DFT results

Calculations on Sc4Ga3AlN8 (space group Cm) with GGA-PBEsol yield a direction-averaged hole mass m_h (harmonic mean) of 0.597 m_0.
Calculations on RbKTc2O8 (space group I-4) with revPBE (remark: doubtful) yield a direction-averaged hole mass m_h (harmonic mean) of 8.146 m_0.
Calculations on HfSi3O8 (space group Immm) with LAK yield a direction-averaged hole mass m_h (harmonic mean) of 1.583 m_0.
Calculations on a 2D sheet of 4H-CdI₂ (1-layer-thick film) with PBE+D3(BJ) yield a direction-averaged hole mass m_h (harmonic mean) of 0.725 m_0.
Calculations on monoclinic Zn₂SnGeN₄ (space group Pc) with PBE+D3(BJ) yield a direction-averaged hole mass m_h (harmonic mean) of 0.316 m_0.
Calculations on Hg3Sb2S2Cl8 (space group C2/m) with rVV10 (remark: doubtful) yield a direction-averaged hole mass m_h (harmonic mean) of 1.777 m_0.
Calculations on a sheet of BiSbSeS2 with PBE+D3(BJ) yield a direction-averaged hole mass m_h (harmonic mean) of 1.685 m_0.
Calculations on monoclinic In₂Al₂S₃Se (space group Pm) with GGA-PBEsol yield a direction-averaged hole mass m_h (harmonic mean) of 0.511 m_0, an arithmetic mean of the Voigt and Reuss shear moduli of 21.68 GPa, a Young's modulus (Voigt–Reuss–Hill average) of 53.05 GPa, a max. Γ phonon freq. (computed cell) of 421.2 cm^-1, a ν_VRH of 0.223 and a longitudinal wave velocity of the polycrystalline aggregate of 3.764 km/s.
With GGA-PBE, we obtain for tetragonal La₂Y₂Sc₃AlO₁₂ (space group P-4) (remark: doubtful) a direction-averaged hole mass m_h (harmonic mean) of 1.017 m_0.
With GGA-PBE, we obtain for monoclinic Pb₆S₃SeTe₂ (space group P2/m) (remark: doubtful: the gap is so narrow that the bands may be inverted) a direction-averaged hole mass m_h (harmonic mean) of 0.126 m_0.
With r2SCAN+rVV10, we obtain for a sheet of 2H-MoTe2 (space group P63/mmc) (3 layers) (remark: doubtful: two programs disagree under rev-vdW-DF2) a direction-averaged hole mass m_h (harmonic mean) of 1.839 m_0.
Calculations on monoclinic HfZrSiGeO₈ (space group Pm) with GGA-PBE (remark: doubtful) yield a direction-averaged hole mass m_h (harmonic mean) of 3.110 m_0.
Calculations on a 2D sheet of hexagonal ordered GaTe₀.₅Se₀.₅ (space group P6₃mc) (number of layers: 4) with PBE+D3(BJ) yield a direction-averaged hole mass m_h (harmonic mean) of 1.249 m_0.
With GGA-PBEsol, we obtain for trigonal Mg₃ZnCd₂S₃Se₃ (space group P31m) a direction-averaged hole mass m_h (harmonic mean) of 0.345 m_0, an arithmetic mean of the Voigt and Reuss shear moduli of 17.57 GPa, a Young's modulus (Voigt–Reuss–Hill average) of 47.74 GPa, a max. Γ phonon freq. (computed cell) of 326.9 cm^-1, a mixing enthalpy with respect to P3m1 MgCdSSe and P3m1 MgZnSSe of -4.414 meV/atom and a ν_VRH of 0.359.
With GGA-PBE, we obtain for cubic ordered AlAs₀.₂₅P₀.₇₅ (space group P-43m) a direction-averaged hole mass m_h (harmonic mean) of 0.319 m_0.
With LDA, we obtain for monoclinic InGa₂Al₃N₆ (space group Cm) (remark: doubtful) a direction-averaged hole mass m_h (harmonic mean) of 0.685 m_0.